Ni segregated to the coincidence interface between Ru(0001) and Si-terminated 3C-SiC(111), most stable site, solute coverage 1 atom per 0.76 nm², 4:3 coincidence cell, 30° rotation, SiC strained 1.4% and 1.4%; r²SCAN (remark: an idealized interface, with no sites tried inside the SiC); nearest Si neighbor distance of the Ni solute 2.37 Å; nearest Ru neighbor distance of the Ni solute 2.57 Å; atoms-in-molecules (AIM) charge of the Ni solute atom -0.13 e; Hirshfeld spin moment of the Ni solute 0.00 μ_B; Ni solute Voronoi volume 14.0 Å3